{"compound": "B interstitial near the SiO2/Si(001) interface (model 2)", "system": "0.6 Å into the Si from interface 1, bonded to 2 O + 1 Si at charge +1, bonded to 2 O + 1 Si at charge -1", "method": "HSE06", "remark": "one site in one model; includes a wider rearrangement of the stack; not converged with the cell's size; this method missed its lab check", "(+1/0) charge transition level above the Si VBM [eV]": 0.35, "depth of the (+1/0) transition level below the Si conduction band edge [eV]": 0.78, "(+1/0) charge transition level above the a-SiO2 VBM [eV]": 4.11, "energy from the +1/0 transition level up to the amorphous SiO2 CBM [eV]": 3.36}
{"compound": "an O vacancy with added F near the interface of HfO2/SiO2 on Si(001) (model 2)", "system": "0.0 Å into the Si from interface 1, the upper (001) face of Si against SiO2", "method": "HISS", "remark": "one site in one model; a metastable level in HSE06; the same calculation in HSE06 missed its lab check", "(+1/0) charge transition level above the Si VBM [eV]": 1.25, "(0/-1) charge transition level above the Si VBM [eV]": 1.01}